Compound & Symmetry & Case & Theory & Remark & Result \\
\hline
tetragonal Hf₂ZrGe₃Sb₂Te & P4/nmm & - & r2SCAN+rVV10 & - & mean atomic volume 21.2 Å3/atom \\
cubic antiperovskite Sr₃PbO & - & (211) surface & r²SCAN & on (211), N next to Sr, H to O & energy of dissociatively adsorbed NH₃ with adjacent fragments, using the r²SCAN functional -0.14 eV \\
4H-GaAs & P6₃mc & - & a learned potential, on slabs that it relaxed and DFT didn't & - & average surface energy of the equilibrium crystal shape from slabs relaxed with a machine-learned potential rather than DFT 0.90 J/m2; surface area share of the dominant form in the equilibrium morphology (slabs relaxed by ML potential, not DFT) 45 %; equilibrium morphology flatness from MLFF-optimised slabs without DFT re-optimisation 1; Wulff shape elongation (MLIP-relaxed slabs, no DFT relaxation) 1.19; ECS sphericity from MLFF-relaxed slabs without DFT relaxation 0.93 \\
trigonal ZnGaIr₄Te₄ & P3̄m1 & - & r²SCAN & - & total magnetic moment per atom 0.00 μB per atom \\